Simulation summary

EAM (force field) predicts that cubic MgTaCu4 in F-43m, No. 216 has a bulk elastic modulus of 101 GPa.
HSE06 gives Nb4Mo3Pt in Pmmm (remark: without LO-TO splitting) a highest optical phonon frequency at Γ of 264 cm⁻¹.
r2SCAN predicts that orthorhombic ordered Sn0.25Si0.75 in Pmma, No. 51 (under uniaxial strain of -3% in the [001] direction) has a lattice parameter a of 4.026 Å, a lattice constant b of 4.087 Å, a unit-cell edge length c of 11.18 Å, a theoretical density of 3.663 g/cm^3, an avg. NN distance rNN of 2.421 Å and a minimum distance from Si to its nearest neighbors of 2.380 Å.
PET-OMat-S (machine-learned potential) predicts that tetragonal ordered SrScIn0.75Ga0.25 in I4mm, No. 107 (+2% axial strain along [110] at fixed cross-section) has a strain energy of 2.805 meV per atom and a σ_uniaxial (tensile > 0) of 1.361 GPa.
AM05 predicts that Zr6Al2GaC3 in C2/m (remark: doubtful: it includes the strain energy of another functional's geometry) has a formation energy from the elements of -0.69 eV per atom.
PBEsol+DMFT gives hexagonal ScMoSnN in P-6m2, No. 187 a calculated electronic band gap of 0.00 eV.
PBEsol predicts that trigonal Ca2OsO6 in P-3, No. 147 (remark: doubtful: two programs disagree under PBEsol) has a calculated electronic band gap of 1.08 eV.
r2SCAN gives tetragonal sodium hydrosulfide in I4/m, No. 87 an atomic volume of 17.4 Å³/atom.
HSE06 gives Ti6Zn2As in P-62m a N(E) within ~0.2 eV of EF of 0.544 states/eV per atom.
PBEsol predicts that monoclinic Cs2SiS3 in C2/m, No. 12 (under uniaxial strain of -0.75% in the [010] direction) has a calculated Eg^dir of 2.944 eV.
r2SCAN gives monoclinic Be4Si3CN8 in C2, No. 5 (under uniaxial strain of -2.4% in the [001] direction) a strain energy of 7.771 meV per atom and a σ_uniaxial (tensile > 0) of -13.07 GPa.
LDA predicts that RuCu4 in I4/mmm has a N(E) within ~0.2 eV of EF of 0.684 states/eV per atom.